First-principles data

orthorhombic RbAuS [Cmcm, No. 63] / r2SCAN+rVV10 / phonon contribution to the Helmholtz free energy (T = 50 K) 22 meV per atom / phonon contribution to the Helmholtz free energy (T = 100 K) 14 meV per atom / phonon contribution to the Helmholtz free energy (T = 200 K) -17 meV per atom / phonon contribution to the Helmholtz free energy (T = 298 K) -59 meV per atom / phonon contribution to the Helmholtz free energy (T = 600 K) -230 meV per atom / phonon contribution to the Helmholtz free energy (T = 1000 K) -516 meV per atom
PdAl2 [Fm-3m] / r2SCAN meta-GGA / maximum phonon wavenumber 312 cm-1 / average phonon frequency ⟨ω⟩ 207 cm-1 / Debye temperature from the first moment of the phonon density of states 397 K / largest gap in the vibrational density of states (VDOS) 32 cm-1 / phonon zero-point energy EZP 38.5 meV per atom / cV(298 K) 0.426 J/g·K
rhombohedral BiScTe3 [R3m, No. 160], p-type transport / r2SCAN + spin-orbit coupling (remark: The undoped crystal's own electrons and holes change the coefficient by 10 μV/K or more up to 10¹⁹ per cm³ at 300 K, up to 10¹⁹ at 600 K and up to 10²⁰ at 900 K, and the second set's often at heavier doping and lower temperature too. Those values hang on the gap, and on giving electrons and holes the same relaxation time. r2SCAN usually makes a gap too narrow. HSE06 gives these bands a gap of 0.03 eV) / Seebeck coefficient at 900 K and a carrier concentration of 1e+18 cm⁻³ 33 μV K⁻¹ / Seebeck coefficient at 900 K and a carrier concentration of 1e+19 cm⁻³ 60 μV K⁻¹ / Seebeck coefficient at 900 K and a carrier concentration of 1e+20 cm⁻³ 160 μV K⁻¹ / Seebeck coefficient at 900 K and a carrier concentration of 1e+21 cm⁻³ 77 μV K⁻¹
hexagonal Sr5(PO4)3F [P63/m, No. 176], electron carriers / HSE06 + spin-orbit coupling / Seebeck coefficient at room temperature and a carrier concentration of 1e+18 cm⁻³ -399 μV K⁻¹ / Seebeck coefficient at room temperature and a carrier concentration of 1e+19 cm⁻³ -208 μV K⁻¹ / Seebeck coefficient at room temperature and a carrier concentration of 1e+20 cm⁻³ -64 μV K⁻¹
Sr2Al2SiO7 [P21] / r2SCAN meta-GGA / ferroelectric switching barrier (upper bound) 169 meV per atom / upper limit on the depth of the polar energy well 98.4 meV per atom / upper bound on the theoretical polarization switching field 691 MV/cm / nonpolar reference energy per atom above the polar state 98.4 meV per atom
orthorhombic PbO [Pnma, No. 62] / r2SCAN+rVV10 / mean Pb on-site force constant 136 N/m / mean O on-site force constant 108 N/m
orthorhombic SrSnO3 [Pnma, No. 62], p-type transport / HSE06 + spin-orbit coupling / Seebeck coefficient at 900 K and a carrier concentration of 1e+18 cm⁻³ 822 μV K⁻¹ / Seebeck coefficient at 900 K and a carrier concentration of 1e+19 cm⁻³ 623 μV K⁻¹ / Seebeck coefficient at 900 K and a carrier concentration of 1e+20 cm⁻³ 426 μV K⁻¹ / Seebeck coefficient at 900 K and a carrier concentration of 1e+21 cm⁻³ 232 μV K⁻¹
tetragonal GaO [P41212, No. 92], at 600 K / r2SCAN meta-GGA / phonon thermal conductivity 4.2 W m⁻¹ K⁻¹ / lattice thermal conductivity without isotope scattering 4.2 W m⁻¹ K⁻¹ / lattice thermal conductivity κL for 100 nm grains 2.9 W m⁻¹ K⁻¹ / lattice thermal diffusivity 1.8 mm²/s / constant-volume volumetric heat capacity ρc_v 2.40 MJ/(m³ K) / anharmonic linewidth/frequency (heat-capacity-weighted, %) 3.9